DFT results

r2SCAN meta-GGA gives Cu substituting for Sn in cubic BaSnO3 in Pm-3m (1 in 7) a computed widest gap near the Fermi level of 1.117 eV and a computed gap between filled and empty levels of 0.000 eV. Experimentally, undoped BaSnO3 (perovskite, Pm-3m) has a band gap of 3.1 eV. BEEF-vdW gives the (010) surface plane of Nb3AsP2 in Fdd2 (10.7-Å-thick slab) a computed band gap of 0.00 eV. optB86b-vdW gives substitutional Ru on the Ti site (RuTi) in L12 TiRh3 (1 out of 8) (remark: doubtful: it includes the strain energy of another functional's geometry) a substitution energy of 2.46 eV. r2SCAN meta-GGA gives Pd5Ag2Au in Cmmm a bulk modulus of 158 GPa.